Formula & System & Method & Remark & Result \\
\hline
the reaction RuO(tmm)* → Ru(tmm)* + O* on Ru(10-15) & tmm: trimethylenemethane & harmonic transition-state theory on r2SCAN+rVV10//rev-vdW-DF2 & the same calculation in rev-vdW-DF2 missed its lab check on barriers & log10 k$_{fwd}$ (s⁻¹) at 200 °C 4.1; log10 k$_{fwd}$ (s⁻¹) at 300 °C 5.7; log10 k$_{fwd}$ (s⁻¹) at 400 °C 6.8; log10 of the reverse rate coefficient in s⁻¹ per surface site at 300 °C, for unit coverages of the reacting species 4.8 \\
formation of cyclo[CH$_2$CHCHCHCHCH]* and H* from 1,3-cyclohexadiene adsorbed on Rh(111) & chd: 1,3-cyclohexadiene & harmonic transition-state theory on optB88-vdW//rev-vdW-DF2 & the same calculation in rev-vdW-DF2 missed its lab check on barriers; the saddle is mainly another motion than the bond's breaking & log10 k$_{fwd}$ (s⁻¹) at 200 °C 9.9; log10 k$_{fwd}$ (s⁻¹) at 300 °C 10.4; log10 k$_{fwd}$ (s⁻¹) at 400 °C 10.8; log10 of the reverse rate coefficient in s⁻¹ per surface site at 300 °C, for unit coverages of the reacting species 4.8; log10 of the reactive sticking probability at 300 °C 0.0 \\
the reaction SiHN(C(CH3)(NCH3))(CH3)* → SiN(C(CH3)(NCH3))(CH3)* + H* on Ir(111) & - & harmonic transition-state theory on rev-vdW-DF2 & this method missed its lab check on barriers & log10 k$_{fwd}$ (s⁻¹) at 200 °C 5.3; log10 k$_{fwd}$ (s⁻¹) at 300 °C 6.6; log10 k$_{fwd}$ (s⁻¹) at 400 °C 7.5; log10 of the reverse rate coefficient in s⁻¹ per surface site at 300 °C, for unit coverages of the reacting species 6.2 \\
SiH$_3$Cl* dissociation into SiH$_3$* and Cl* on the Si-terminated C49-TiSi$_2$(021) surface (a < c < b) & - & harmonic transition-state theory on RPBE//rev-vdW-DF2 & further bonds break past the saddle; the reactant is unbound in this method, so this means little & log10 k$_{fwd}$ (s⁻¹) at 200 °C 10.7; log10 k$_{fwd}$ (s⁻¹) at 300 °C 10.9; log10 k$_{fwd}$ (s⁻¹) at 400 °C 11.1 \\
the reaction Mo(N(CH3)2)4* → Mo(N(CH3)2)3* + N(CH3)2* on Mo(110) precovered with 24.0 B per nm² & 1.75 nm² cell & harmonic transition-state theory on r2SCAN+rVV10//rev-vdW-DF2 & the same calculation in rev-vdW-DF2 missed its lab check on clean surfaces' barriers; the saddle has no imaginary mode on a rigid slab; the surface itself rearranges; the search may have missed a lower arrangement of the layer; may be too fast, as any rise to the separated fragments isn't counted & log10 k$_{fwd}$ (s⁻¹) at 200 °C 13.0; log10 k$_{fwd}$ (s⁻¹) at 300 °C 13.1; log10 k$_{fwd}$ (s⁻¹) at 400 °C 13.1; log10 of the reactive sticking probability at 300 °C 0.0 \\
decomposition of chemisorbed or physisorbed Ni(CH$_2$CHCH$_2$)$_2$ to surface-bound Ni(CH$_2$CHCH$_2$)(CH$_2$CHCH) and H on Al/Ni-terminated NiAl(110) & - & harmonic transition-state theory on r2SCAN+rVV10//rev-vdW-DF2 & the same calculation in rev-vdW-DF2 missed its lab check on barriers & log10 k$_{fwd}$ (s⁻¹) at 200 °C 8.2; log10 k$_{fwd}$ (s⁻¹) at 300 °C 9.1; log10 k$_{fwd}$ (s⁻¹) at 400 °C 9.7; log10 of the reverse rate coefficient in s⁻¹ per surface site at 300 °C, for unit coverages of the reacting species 2.0; log10 of the reactive sticking probability at 300 °C -0.1 \\
reaction Mo(CH3NCH2)(N(CH3)2)* → Mo(N(CH3)2)* + CH3NCH2* on Si-terminated hexagonal MoSi2(10-11) & - & harmonic transition-state theory on RPBE//rev-vdW-DF2 & only an estimate, as no saddle converged & log10 k$_{fwd}$ (s⁻¹) at 200 °C 11.7; log10 k$_{fwd}$ (s⁻¹) at 300 °C 11.8; log10 k$_{fwd}$ (s⁻¹) at 400 °C 11.9; log10 of the reverse rate coefficient in s⁻¹ per surface site at 300 °C, for unit coverages of the reacting species 9.3 \\
reaction TaH(Cp)* → Ta(Cp)* + H* on Si-terminated TaSi2(10-12) & - & harmonic transition-state theory on optB88-vdW//rev-vdW-DF2 & the same calculation in rev-vdW-DF2 missed its lab check on barriers & log10 k$_{fwd}$ (s⁻¹) at 200 °C 7.6; log10 k$_{fwd}$ (s⁻¹) at 300 °C 8.6; log10 k$_{fwd}$ (s⁻¹) at 400 °C 9.4; log10 of the reverse rate coefficient in s⁻¹ per surface site at 300 °C, for unit coverages of the reacting species 9.1 \\
elementary step Al(N(CH3)2)3* + RuF5* → Al(N(CH3)2)3F* + RuF4* over RuAl(100) with Al termination & - & harmonic transition-state theory on RPBE//rev-vdW-DF2 & the saddle has no imaginary mode on a rigid slab; further bonds break past the saddle & log10 of the forward reaction rate per site in s⁻¹ at unit coverages and 200 °C 7.9; log10 of the forward reaction rate per site in s⁻¹ at unit coverages and 300 °C 8.7; log10 of the forward reaction rate per site in s⁻¹ at unit coverages and 400 °C 9.3; log10 of the reverse rate coefficient in s⁻¹ per surface site at 300 °C, for unit coverages of the reacting species -5.3 \\